| Compound | Space group | Theory | Result | measured |
|---|---|---|---|---|
| NaCa2MnBr8 | P2/m | r²SCAN+U+rVV10 | electron density-of-states effective mass 13 m0; effective density of states in the conduction band at 300 K 1.1e+21 per cm³; CB1–CB2 separation within the CBM spin channel 2.84 eV; effective mass of a hole (m*_h) 2.7 m0; hole density-of-states effective mass 3.3 m0; N_v at 300 K 1.5e+20 per cm³ | - |
| tetragonal thallium monosulfide | I4/mcm, no. 140 | r²SCAN+rVV10 | electron density-of-states effective mass 0.84 m0; effective density of states in the conduction band at 300 K 1.9e+19 per cm³; energy separation between the two lowest conduction bands 1.18 eV; effective mass of a hole (m*_h) 0.54 m0; hole density-of-states effective mass 0.57 m0; N_v at 300 K 1.1e+19 per cm³ | hole mass = 0.11 m_e (tetragonal, density-of-states) |
| Na2TlBiSe4 | P2/m, no. 10 | r²SCAN+rVV10 | electron density-of-states effective mass 0.41 m0; effective density of states in the conduction band at 300 K 6.5e+18 per cm³; energy separation between the two lowest conduction bands 2.02 eV; effective mass of a hole (m*_h) 0.85 m0; hole density-of-states effective mass 2.4 m0; N_v at 300 K 9.1e+19 per cm³ | - |
| C4H12Cl4S2Zr | Cc, no. 9 | r²SCAN+rVV10 | electron density-of-states effective mass 13 m0; effective density of states in the conduction band at 300 K 1.2e+21 per cm³; energy separation between the two lowest conduction bands 0.00 eV; effective mass of a hole (m*_h) 8.6 m0; hole density-of-states effective mass 10 m0; N_v at 300 K 8.4e+20 per cm³ | - |